Calculated properties

* ZrTiPbN2 (space group Cmcm): GGA-PBEsol formation energy -1.02 eV per atom
* CdAg2TiS4 (space group I-4): OFR2 formation energy -0.73 eV per atom
* Zr2PdH2 (space group I4/mmm): LDA (remark: doubtful: it includes the strain energy of another functional's geometry) formation energy -0.69 eV per atom
* MgCu2Ga (space group Fm-3m): mBEEF formation energy -0.22 eV per atom
* ordered In0.4Ga0.6P0.6Sb0.4 (space group R3m): PBEsol+D3(BJ) formation energy -0.09 eV per atom
* LuSc3B8 (space group P6/mmm): r²SCAN formation energy -0.88 eV per atom
* CsRbTe (space group F-43m): WC formation energy -1.17 eV per atom
* Lu4Se5S (space group P-1): r²SCAN formation energy -2.11 eV per atom
* Sr3Sc4O9 (space group R-3m): TM formation energy -3.32 eV per atom
* PdPtNi2Ge2 (space group P4mm): LDA (remark: doubtful: it includes the strain energy of another functional's geometry) formation energy -0.46 eV per atom
* ScTiAg (space group P4/nmm): r²SCAN+SOC formation energy -0.08 eV per atom
* ordered MgS0.5Se0.25Te0.25 (space group Cm): LDA (remark: doubtful: it includes the strain energy of another functional's geometry) formation energy -1.28 eV per atom
* PdNiSi4 (space group R-3m): GGA-PBEsol formation energy -0.35 eV per atom
* PdSnF6 (space group R-3m): LDA formation energy -1.88 eV per atom
* CaCu2AlS4 (space group I-42m): MS2 (remark: doubtful: it includes the strain energy of another functional's geometry) formation energy -0.98 eV per atom
* CdAs2 (space group Pna2_1): rSCAN formation energy -0.14 eV per atom; vs experiment: CdAs2 (tetragonal, I4122): formation enthalpy -17.5 kJ/mol (298 K)